Calculated properties

| Crystal | Space group | Theory | Total bandwidth of hyperbolic dispersion [cm-1] | Minimum optical vibrational frequency [cm-1] |
|---|---|---|---|---|
| BiBrCdO2 | I4mm, tetragonal | r²SCAN+D3 | 250 | 29 |